compound & space group & system & theory & mean atomic volume [Å³ per atom] \\
\hline
Pb7SnSe8 & Fm-3m & -0.5% biaxial strain in the (001) plane & GFN1-xTB (tight binding) & 25 \\
Co3PdNi4 & C2/m & - & SevenNet-0 (machine-learned potential) & 11 \\